DFT results

With vdW-DF, we obtain for neutral Al on the Rh site (Al$_\text{Rh}$) in AlZn$_2$Rh$_4$Ti (P4/mmm, tetragonal) (32-atom simulation cell, with respect to the elemental phases) (remark: doubtful: it includes the strain energy of another functional's geometry) an E$_f$ of 1.72 eV.
With r2SCAN+rVV10, we obtain for a Cr-for-Mo substitution (Cr$_\text{Mo}$) (next to 6 Se) in a sheet of Mo$_2$NbSe$_4$Te$_2$ (1 out of 6) (remark: doubtful: the cells may differ in a second way, such as a distortion that only some of them made, so their differences needn't come from the stated change) a workfunction of 5.36 eV.
Calculations on CsCl-type TmAu (Pm-3m) with HISS yield a total magnetic moment per atom of 0.76 μB/atom.
Calculations on ZnCdSe$_2$(11-20) (R3m, rhombohedral) (6.2 Å thick) with r2SCAN yield a CBM depth below vacuum of 3.86 eV.
With PBEsol, we obtain for CuScSrSeTe$_2$ (Cmcm, orthorhombic) a formation enthalpy of -1.24 eV atom⁻¹.
With HSE06, we obtain for a neutral Y-on-Al antisite (5-fold site) in YAl6 (P4/nbm) (28-atom cell, Al-rich) (remark: doubtful: it includes the strain energy of another functional's geometry) an E$_f$ of 1.39 eV.
With PBEsol, we obtain for an Y-for-vanadium substitution (Y$_\text{V}$) in Rh$_3$V (Pm-3m, cubic) (1 out of 8) a D(E) averaged from about 0.4 eV below to about 0.4 eV above E$_F$ of 0.740 states/eV per atom.
Calculations on a Te-for-Se substitution (Te$_\text{Se}$) in Sc$_2$Se (P-3m1, trigonal) (1 out of 9) with HSE06 yield a substitution energy of 1.41 eV.
With EV93, we obtain for SbAlTe$_3$(010) (P2$_1$/m, monoclinic) (8.1 Å thick) an E$_{vac}$ − E$_{VBM}$ of 4.94 eV.
With HSE06, we obtain for a neutral O vacancy (V$_\text{O}$) in a sheet of CaOCl (24 atoms per supercell) a CBM depth below vacuum of 3.09 eV.
With optPBE-vdW, we obtain for a neutral O vacancy in Ba7BiSb2O2 (I4/mmm) (24-atom cell) a D(E) averaged from about 0.4 eV below to about 0.4 eV above E$_F$ of 0.721 states/eV per atom.
Calculations on Ga$_5$InN$_5$Sb (P3m1, trigonal) with r2SCAN yield a lattice constant a of 3.234 Å and a length of lattice vector c of 19.75 Å.
Calculations on a Hf-for-Zr substitution (Hf$_\text{Zr}$) in gamma-ZrH (with 12.5% hafnium) with PBEsol yield a D(E) averaged from about 0.4 eV below to about 0.4 eV above E$_F$ of 0.546 states/eV per atom.
Calculations on the (001) surface of Sn3Ge4 (C2/m) (12.8 Å film, hydrogen-capped) with r2SCAN yield an E$_{vac}$ − E$_{VBM}$ of 4.52 eV.
With HSE06, we obtain for ZrLaSi(100) (P4/nmm, tetragonal) (6.4 Å thick) a D(E) averaged from about 0.2 eV below to about 0.2 eV above E$_F$ of 0.749 states/eV per atom.
Calculations on a neutral Zr vacancy (V$_\text{Zr}$) in a sheet of ZrS$_2$Br$_2$ (30 atoms per supercell) with r2SCAN yield a CBM depth below vacuum of 6.19 eV.
Calculations on Pd$_3$Pt$_2$Fe$_4$(100) (C2/m, monoclinic) (16.0 Å thick) with EAM (force field) yield a surface energy σ of 2.31 J m⁻².
With vdW-DF2, we obtain for a Si-for-C substitution (Si$_\text{C}$) in Sc$_4$CSn$_2$ (I4/mmm, tetragonal) (1 out of 5) a theoretical gap between the highest occupied and lowest unoccupied levels of 0.000 eV.
With SevenNet-l3i5 (machine-learned potential), we obtain for a neutral Cu-on-Nb antisite in NbCuAl (I4mm) (27-atom cell, from the pure elements) an E$_f$ of 0.04 eV.
With r2SCAN, we obtain for an Ag-for-Sn substitution (Ag$_\text{Sn}$) in A15 SnNb$_3$ (Pm-3n, cubic) (1 out of 8) a substitution energy of 2.03 eV.
With PBEsol, we obtain for GaCuV$_2$ (P2$_1$/m, monoclinic) an elastic-constant Debye temperature T$_D$ of 408.8 K.
Calculations on CuTi$_5$ (Cmmm, orthorhombic) with HSE06 yield a D(E) averaged from about 0.4 eV below to about 0.4 eV above E$_F$ of 0.940 states/eV per atom.
With r2SCAN, we obtain for a neutral C interstitial (C$_\text{i}$) in MoHfSi (Pnma, orthorhombic) (24 atoms per supercell) a D(E) averaged from about 0.4 eV below to about 0.4 eV above E$_F$ of 0.449 states/eV per atom.
With GAM, we obtain for WP$_2$(100) (Cmc2$_1$, orthorhombic) (7.9 Å thick) a workfunction of 4.63 eV.
With PBEsol, we obtain for CoPt2Cu4 (Immm) a D(E) averaged from about 0.2 eV below to about 0.2 eV above E$_F$ of 0.866 states/eV per atom, a spin polarisation of the electronic states near the Fermi level of -61.01 % and a largest local spin magnetic moment μ$_{spin}$ of 1.761 μ_B.
Calculations on Pt$_2$RuZr$_6$Si$_6$ (Immm, orthorhombic) with PET-OMAD-S (machine-learned potential) yield a G$_H$ of 90.91 GPa, a Hill-averaged Young's modulus of 228.6 GPa, a maximum phonon frequency at Γ (simulation cell) of 456.7 cm-1, a ΔH$_{mix}$ relative to Zr$_2$RuSi$_2$ (Immm) and Zr$_2$PtSi$_2$ (Immm) of -2.686 meV per atom, a Poisson's ratio (Voigt–Reuss–Hill average) of 0.257 and a longitudinal sound speed in the polycrystalline material of 5.871 km/s.
Calculations on neutral Cd on the Hg site (Cd$_\text{Hg}$) (site 2 of 2) in Hg$_3$Cd$_2$Te$_5$ (Cm, monoclinic) (30 atoms per supercell) with r2SCANh yield a theoretical largest gap near E$_F$ of 0.619 eV and a theoretical gap between the highest occupied and lowest unoccupied levels of 0.619 eV.
With PBEsol, we obtain for Pt$_4$Rh(10-11) (R-3m, rhombohedral) (7.1 Å thick) a surface energy σ of 2.26 J m⁻².
Calculations on a neutral O interstitial (O$_\text{i}$) in Ir$_3$Sc$_5$ (P6$_3$/mcm, hexagonal) (32-atom simulation cell, Ir-rich chemical potentials) with HSE06 (remark: doubtful: it includes the strain energy of another functional's geometry) yield an E$_f$ of -5.44 eV.
With PBEsol, we obtain for Ir$_5$Mo(010) (C2/m, monoclinic) (7.7 Å thick) a workfunction of 5.29 eV.
Calculations on a Br-for-Se substitution (Br$_\text{Se}$) in FeTeSe (P2/m, monoclinic) (1 out of 8) with HSE06 yield a net magnetic moment of the simulation cell (spin only) of 1 μ_B and a largest local spin magnetic moment μ$_{spin}$ of 0.485 μ_B.
With vdW-DF3-opt1, we obtain for a Sn-for-Bi substitution (Sn$_\text{Bi}$) in BiAuOS (Cmme, orthorhombic) (1 out of 8) (remark: doubtful: it includes the strain energy of another functional's geometry) a substitution energy of 0.19 eV.